First-principles data

With r²SCAN+rVV10, we obtain for titanium-doped ZrO₂, antipolar orthorhombic phase (Pbca), dopant concentration 12.5% of cation sites (Zr₂₈Ti₄O₆₄ SQS supercell, one configuration, matched to the polar phase's (001) plane at 0% biaxial strain, own lowest-energy orientation) an effective coordination number of titanium of 6.5, an average bond length of Ti of 2.044 Å, an effective coordination number of zirconium of 6.8, an average bond length of Zr of 2.145 Å, an effective coordination number of oxygen of 3.4 and an average bond length of O of 2.126 Å.

Calculations on a perovskite superlattice with BaTiO₃ and BaSnO₃ layered parallel to the (110) plane (3 and 1 cation planes in turn, stress-free, space group Pmm2) with r²SCAN+rVV10 (remark: not checked against measurements) yield a Ti effective coordination number of 5.3, a maximum atomic displacement of Ti relative to its ideal position of 0.18 Å, an average Sn bond length of 2.061 Å, a minimum Sn bond distance d_min of 2.045 Å, a Sn effective coordination number of 6 and a maximum atomic displacement of Sn relative to its ideal position of 0.04 Å.

With r²SCAN+rVV10, we obtain for anatase-phase TiO₂ in which 2 La and 1 W replace Ti atoms in a cell of 8 formula units (lowest-energy config. found, stress σ = 0, s.g. P1) (remark: not checked against measurements; the anatase cell is probably only metastable; the anatase cell is partly reconstructed) a Ti effective coordination number of 4.6.

With r²SCAN+rVV10, we obtain for P42/nmc-phase Hf₀.₅Zr₀.₅O₂ with 6.25% Al and 3.12% Ti cation substitution, compensated by vacancies on 1.56% of the O sites (fully relaxed, single Zr₁₅Hf₁₄Al₂TiO₆₃ SQS) (remark: the tetragonal cell is distorted, and is tetragonal only on average) an effective coordination number of titanium of 5.2, an average bond length of Ti of 1.931 Å, an effective coordination number of oxygen of 3.2 and an average bond length of O of 2.100 Å.

Calculations on HfO₂:Ti (Pca2₁, Ti on 6.25% of cation sites) (Hf₃₀Ti₂O₆₄ SQS supercell, one configuration, matched to the polar phase's (111) plane at -2% biaxial strain, own lowest-energy orientation) with r²SCAN+rVV10 yield an effective coordination number of titanium of 6.3, an average bond length of Ti of 2.020 Å, an effective coordination number of hafnium of 6.8, an average bond length of Hf of 2.115 Å, an effective coordination number of oxygen of 3.4 and an average bond length of O of 2.106 Å.